Simulation summary

Within PBEsol ΔSCF on r²SCAN+rVV10 geometries, a surface Cu atom (bonded to 9 Cu, and to Si and I of the adsorbate; level with the adsorbate-free surface's top heavy atom) beside reacted SiH2I2 (split into H2ISi (on Cu) and I (on Cu)) on Cu(111) (clean surface) (at a coverage of 1.14/nm²) (remark: its lab check passed, but had no case like this; other products may be lower) is found to have a core-level Cu 2p3/2 binding energy (from the Fermi level, calibrated to one measured line) of 933.16 eV and a core-level Cu 2p3/2 binding-energy shift (relative to the substrate's own line) of 0.35 eV.